First-principles data

formula; space group; functional; result
antifluorite Na2Se; Fm-3m; r2SCAN; "(∂Eg/∂T)_V at 300 K -0.78 meV/K; constant-volume zero-point band-gap renormalisation -183 meV; phonon-induced band gap shift at 300 K (fixed lattice, including zero-point motion) -339 meV"
Ca3AsN; Pnma; r2SCAN; "rate of change of band-gap energy with temperature at 300 K 0.02 meV/K; energy gap shift due to zero-point motion -78 meV; vibrational correction to the energy gap at 300 K including zero-point motion -62 meV; change in band gap from 0 to 300 K 16 meV; average high-frequency dielectric constant ε∞ 7.40"
sodalite-type Al6Cd4O12Te; -; r2SCAN; "(∂Eg/∂T)_V at 300 K -1.00 meV/K; constant-volume zero-point band-gap renormalisation -460 meV; phonon-induced band gap shift at 300 K (fixed lattice, including zero-point motion) -655 meV"
tetragonal GaCd2CuSe4; I-42m; r2SCAN; "(∂Eg/∂T)_V at 300 K -0.12 meV/K; constant-volume zero-point band-gap renormalisation -34 meV; phonon-induced band gap shift at 300 K (fixed lattice, including zero-point motion) -58 meV"